Calculated properties

GaP (F-43m), recoiling P atom, bonded to 4 Ga, 144-atom cell at 0 K, kicked about 3° off [100], 52° from pointing at a bonded neighbour, on a line that passes 1.8 Å from the Ga atom 4.2 Å ahead, one trajectory after a recoil of 13.1 eV; PBEsol on r²SCAN geometries (remark: not checked against measurements); energy stored in the relaxed damage 6.71 eV
surface of amorphous InGaZnO4, initially bare, where 3.4 O per nm² are each replaced by 2 F, recoil ejection of GaF from the surface, kick along the outward normal to the group GaF as a whole with ligands that it shared with its neighbours, which has 2 Ga-O, 2 Ga-F and 1 F-Zn bonds to the surface and whose Ga lies 1.52 Å below the highest atom, 1.16 nm² cell at 0 K, one trajectory after a recoil of 14.89 eV; r²SCAN molecular dynamics (remark: a learned potential made the glass); gain in potential energy (at 9.38 fs) 1.92 eV; gain in potential energy (at 20.16 fs) 3.59 eV; gain in potential energy (at 32.39 fs) 5.48 eV; gain in potential energy (at 45.83 fs) 6.98 eV; gain in potential energy (at 61.88 fs) 7.00 eV; gain in potential energy (at 83.93 fs) 7.60 eV
corundum (alumina), osmium-on-aluminum substitution, charge +1, spin 1, about C1 symmetry, nucleus: O with 3 Al at 1.88 to 2.07 Å and 1 Os at 2.00 Å, 2.0 Å from the atom with the most spin; HSE06 (remark: not fully relaxed); isotropic ¹⁷O hyperfine coupling a -3.12 MHz; axial ¹⁷O hyperfine coupling b (A∥ = a + 2b) -4.30 MHz; quadrupole coupling eQVzz/h of ¹⁷O -3.23 MHz; field-gradient asymmetry η 0.81; net spin on the atom (in its Voronoi cell) 0.050 electrons; net s spin on the atom (in its PAW sphere) 0.001 electrons
monoclinic (P21/c) HfO2 with Y on 3.12% of cation sites and H on 1.56% of anion sites, fully relaxed Hf31YO63H supercell, one special quasi-random structure; r²SCAN+rVV10; effective coordination number of H 2.9; mean bond length of H 2.114 Å
Ru/o-Hf0.5Zr0.5O2/Ru stack in short circuit ((111)-oriented Pca2_1 film, (0001)-oriented metal), 6 cation planes thick, ordered alloy, hcp Ru strained to fit the film, abrupt single-domain model, polarization counted from cubic fluorite, with Hf in place of all the outermost cations at its top interface; LDA on r²SCAN+rVV10 geometries (remark: not checked against measurements; such voltages were far off in lab checks, mostly with the wrong sign); built-in voltage (top electron barrier minus bottom, at zero displacement field) -0.08 V
gallium arsenide (GaAs), copper-on-gallium substitution paired with a nitrogen-on-arsenic substitution, most favourable atomic arrangement for each defect charge; HSE06 (remark: the spin is unsure); transition level above valence band (0/-1) 0.12 eV; pressure coefficient of the transition level's height above the valence band (0/-1) -1 meV/GPa; pressure coefficient of the transition level's depth below the conduction band (0/-1) 119 meV/GPa
Ru(10-11) with subsurface interstitial O, 7 O adatoms per cell (10.6 nm⁻²), the most weakly bound one moved to its preferred site between 2.15 and 4.3 Å deep while the rest remain adsorbed; rev-vdW-DF2; height of O above the clean surface's top atoms -2.63 Å; distance from O to the nearest Ru 1.90 Å; distance from O to the nearest other O of the layer 4.38 Å; Bader charge of O -0.91 e
elementary step AlHI* → AlH* + I* on the Al/Cu-terminated η2-CuAl(001) surface, with cell axes ordered b < c < a; RPBE//rev-vdW-DF2; activation barrier from the adsorbed reactant 0.31 eV
aluminum arsenide (AlAs), arsenic monovacancy paired with an interstitial hydrogen atom, charge 0, atom: Al with 3 As at 2.47 to 2.65 Å and 1 Al at 2.95 Å, 2.1 Å from the defect; r²SCAN ΔSCF (remark: such values missed their lab check, which had only other elements; one k-point can split like atoms by about 0.3 eV); core-level Al 2p binding-energy shift (relative to the perfect crystal) -0.20 eV; initial-state part of the Al 2p shift (relative to the perfect crystal) 0.03 eV; final-state (screening) part of the Al 2p shift (relative to the perfect crystal) -0.23 eV
clean (-111)-oriented monoclinic HfO2 surface, intact adsorbed MgCp2, adsorbate coverage of 0.76 per nm²; r²SCAN on r²SCAN+rVV10 geometries (remark: partly dissociated, with a bond stretched by over 18%); shift of the vacuum level by the adsorbate (relative to the adsorbate-free surface) -0.22 eV
molybdenum (Mo) (Im-3m, cubic), iridium diffusing by the vacancy mechanism, replacing molybdenum, with a molybdenum-site vacancy as its partner; PBEsol on r²SCAN geometries (remark: the same calculation in r2SCAN missed its lab check on differences between solutes); activation energy of diffusion with equilibrium vacancies 3.59 eV; activation energy of diffusion at a fixed vacancy concentration 0.61 eV
Ge-H bond oxidation by CH3CO3H with HF in aqueous solution, GeH(SiH3)2-H cluster model of SiGe, 3 additional explicit water molecules, 1 M preassociated etchant, single-step oxidation; ωB97M-V/SMD//B3LYP-D4 (remark: this method missed its lab check; probably too high, as this functional overestimates saddles with a long O-O bond); electronic energy of the transition state relative to the separated reactants (Ge-O forms, H-O forms, Ge-H breaks, O-O breaks and 2 H transfers) 87.9 kJ/mol
HfC (Fm-3m), Si migration by the vacancy mechanism, on Hf's site, paired with a vacancy of Hf; r2SCAN (remark: not checked against measurements; a lower path may be missing; activation energies built on it missed their lab check); migration barrier (in all three dimensions) 4.11 eV; top of the highest hop in which the guest moves (above the lowest guest-vacancy pair) 2.16 eV
amorphous In-Zn oxide (In:Zn = 1:1), Zn atom (neighbours O at 1.85 and 1.94 Å; H at 1.58 Å; nearest metal Zn at 2.88 Å; 1.58 Å from the defect) at an O vacancy with one H 2.0 Å away (charge -1; as H on metal; the missing O was bonded to 1 In and 3 Zn; the metals nearest to the vacant site are In at 1.6 Å, Zn at 1.9 Å, Zn at 2.1 Å, Zn at 2.6 Å and Zn at 3.3 Å); HSE06 on r²SCAN geometries (remark: such values missed their lab check; a learned potential made the glass; it may ionize in a larger cell; metals trap two of the electrons, and in HSE06 such forms are almost never as stable as charge +1); quadrupole coupling C_Q of ⁶⁷Zn 55.3 MHz; field-gradient asymmetry η 0.51
(-111)-oriented monoclinic ZrO2 with a bare surface, band of the antisymmetric deformation of CH3 bonded to Si (mixed with the antisymmetric deformation of CH3 bonded to N; 7 modes per cell) at the reacting site after the step SiMe3(NMe2) → SiMe3* + NMe2*, 1.3 nm² surface cell; PBEsol (remark: such values missed their lab check in r2SCAN+rVV10; the product may have lower forms); harmonic wavenumber (intensity-weighted mean) 1378 cm-1
Sb_i in amorphous WSi2, starting positions at the largest voids, after relaxation, mean over sites; r2SCAN (remark: this method missed its lab check; a learned potential made the glass; other atoms move most in some hops; some hops don't start from their lowest state; single hops understate the barrier to diffusion); barrier of the easiest single hop 1.21 eV; solution energy at the easiest hop's saddle (against bulk Sb) 2.90 eV
hydroxyl-covered MgO(111) with a starting bridging OH coverage of 13.1 nm⁻², after HCl adsorption to 8.7 nm⁻², removal of one surface atom as H2O(g), 0.92 nm² supercell; rev-vdW-DF2//r²SCAN+rVV10 (remark: not checked against measurements; a rebuilt layer, which a real surface needn't reach; an upper bound); removal energy (at the easiest site found, with any ligands taken from the surface) 0.97 eV
aqueous cleavage of the Ge-O bond of GeH(GeH3)2-OH (a cluster model of germanium) by F⁻, microsolvated by 3 extra waters, 1 mol/L etchant, associative route; ωB97M-V/C-PCM//B3LYP-D4 (remark: this method missed its lab check); Gibbs energy of the intermediate relative to the separated reactants (adduct, 25 °C) 35.8 kJ/mol; Gibbs energy of the second transition state relative to the separated reactants (Ge-O breaks and 2 H transfers, 25 °C) 80.7 kJ/mol; Gibbs energy of the product complex relative to the separated reactants (25 °C) 75.5 kJ/mol
Si3N4 on the polar faces of Al0.25Ga0.75N, N atom (bonded to 3 Si at 1.66 to 1.76 Å; 5.3 Å from the defect's centre; 5.4 Å into the amorphous Si3N4 from the interface at the metal face (0001) of Al0.25Ga0.75N) at an N vacancy (charge 0; spin moment 1 μB; 3.7 Å into the amorphous Si3N4 from the interface at the N face (000-1) of Al0.25Ga0.75N) in a stack; PBEsol ΔSCF on HSE06 geometries (remark: atoms' shifts narrowly missed their lab check; one small model of the interface; the mean of any spin-split line; the carrier is trapped on other atoms nearby); core-level N 1s binding-energy shift (relative to the same atom without the defect) 0.09 eV
product complex (PC) for TiHBr3 + H2 → TiH2Br2 + HBr (protolysis, gas phase), singlet spin state; ωB97X-D3(BJ); H-Br distance (bond that the reaction forms) 1.42 Å; H-Br Mayer bond order (bond that the reaction forms) 0.96
ordered In0.5Al0.5P (P-4m2, tetragonal), barium-on-aluminum substitution; r2SCAN; unpaired electrons (charge +2) 1; unpaired electrons (charge 0) 1; unpaired electrons (charge -1) 0.0; local moment on the Ba atom (charge +2, in its PAW sphere) 0.02 μB
amorphous In-Ga-Zn-O (In:Ga:Zn = 5:1:6), O atom (neighbours Ga at 1.84 Å (which has 4 O), Zn at 2.01 Å (4 O), In at 2.11 Å (5 O); 3.6 Å from the defect) at an O vacancy holding one H (charge -1; as H on metal; the missing O was bonded to 4 Zn; nearest metals Zn at 1.8 Å, Zn at 1.9 Å, Zn at 2.1 Å, Zn at 2.1 Å and Ga at 3.5 Å); LAK on r²SCAN geometries (remark: such values missed their lab check; a learned potential made the glass; it may ionize in a larger cell; metals trap two of the electrons, and in HSE06 such forms are almost never as stable as charge +1); quadrupole coupling C_Q of ¹⁷O 5.25 MHz; field-gradient asymmetry η 0.39
c-Si (Fd-3m) at a substitutional V doping level of 3.9×10²⁰ cm⁻³ (atomic fraction 0.781%), regularly spaced neutral dopants, constrained to the pristine r2SCAN cell, no SO coupling; LAK on r²SCAN geometries (remark: not checked against measurements; its carriers are neither clearly free nor bound; the valence band edge is ill-defined); shift on doping of the lowest level into which the valence band edge splits (minority spin) -0.309 eV; spectral weight of the lowest level into which the valence band edge splits (minority spin) 15 %; shift on doping of the second-lowest level into which the valence band edge splits (minority spin) 0.058 eV; spectral weight of the second-lowest level into which the valence band edge splits (minority spin) 82 %
silicon (Si), tellurium substitutional paired with an interstitial nitrogen atom, most favourable atomic arrangement for each defect charge; HSE06; change in formation energy at a hydrostatic volume change of -1.5% (charge +1, Fermi level at the valence band top) 202 meV; change in formation energy at a hydrostatic volume change of +1.5% (charge +1, Fermi level at the valence band top) -197 meV; change in formation energy at -2% biaxial strain in the (001) plane in the most favourable orientation (charge +1, Fermi level at the valence band top) 318 meV; change in formation energy at +2% biaxial strain in the (001) plane in the most favourable orientation (charge +1, Fermi level at the valence band top) -234 meV; change in formation energy at -1% strain under uniaxial stress along [110] in the most favourable orientation (charge +1, Fermi level at the valence band top) 93 meV; change in formation energy at +1% strain under uniaxial stress along [110] in the most favourable orientation (charge +1, Fermi level at the valence band top) -110 meV
reaction SiH3CH3* → SiH2CH3* + H* on Si-terminated NiSi2(111) precovered with 1.7 PF3 per nm², supercell area of 1.15 nm²; harmonic transition-state theory on rev-vdW-DF2 (remark: this method missed its lab check on clean surfaces' barriers; an adsorbed state may be short-lived); log10 of the backward rate constant in s⁻¹ (300 °C, per site at unit coverages) -1.1
InAlP2 (P-4m2) with Zn on 3.12% of the In sites (3.4×10²⁰ cm⁻³), ordered alloy, periodic array of neutral dopants, at the undoped r2SCAN lattice, no spin-orbit coupling; r2SCAN (remark: not checked against measurements); Fermi level below the valence band edge (undoped host with as many holes in rigid bands) 0.151 eV; density of states at the Fermi level (undoped host with as many holes in rigid bands) 4.2e+21 per eV per cm³
zinc blende ZnS doped with 8.33% Mg on the cation sites, fully relaxed Zn44Mg4S48 supercell, one special quasi-random structure; LDA (remark: not checked against measurements); lattice constant a 5.321 Å
clean rutile SnO2(110) surface, reaction Sn* + CH3SH(g) → Sn(SCH3)* + H* (on O) at a top Sn atom (originally bonded to 5 O), 1.29 nm² supercell; r²SCAN+rVV10 (remark: not checked against measurements; sensitive to the slab's thickness); reaction energy of the ligand's uptake -2.30 eV
AlN(0001) slab with three F adatoms per four first-layer Al atoms, C atom (bonded to 2 C and N) of intact adsorbed aniline, adsorbate coverage of 1.00 per nm²; r²SCAN on r²SCAN+rVV10 geometries (remark: the slab has an unscreened polarization field; a bond of the surface opens); Bader charge of C (ground state) 0.15 e; Bader charge of C (with the core hole, counting its charge) -0.86 e; adsorbate's gain of Bader electrons with the core hole (which overstates the charge transfer) 0.23
hydroxylated bixbyite In2O3(111) with 3.4×10¹⁴ cm⁻² bridging OH groups, reaction O-H* + O-InCl2* → (O)2InCl* + HCl (later ligand exchange; following O-H* + InCl3 → O-InCl2* + HCl; the grafted In is bonded to one O and one OH of the surface), 1.78 nm² supercell; ωB97M-V//r²SCAN+rVV10 (remark: not checked against measurements); reaction energy (to the separated products) 2.78 eV; reaction energy (to the separated products, at the best site found) 2.34 eV; reaction energy (to the adsorbed products, before desorption) 2.33 eV; desorption energy of the gaseous product 0.44 eV
α-cristobalite SiO2(101) slab with single (Q3) silanols at a coverage of 4.9 nm⁻², Br atom (bonded to Ta; Br-Ta 2.48 Å; one of 4 alike) of intact adsorbed TaBr5, adsorbate coverage of 0.61 per nm²; HSE06 ΔSCF on r²SCAN+rVV10 geometries (remark: its lab check passed, but had no case like this); core-level Br 3d5/2 binding energy (from the vacuum level of the adsorbate-free surface, calibrated to one measured line) 74.66 eV
perovskite BaZrO3 supercell of 8 formula units with 1 Ba vacancy and 1 O vacancy, most favourable arrangement found, vanishing stress tensor, Amm2; r²SCAN+rVV10 (remark: not checked against measurements); mean bond length of Ba 2.910 Å; shortest bond of Ba 2.762 Å; effective coordination number of Ba 10.9; largest displacement of Ba from its ideal site 0.17 Å; mean bond length of Zr 2.088 Å; shortest bond of Zr 1.953 Å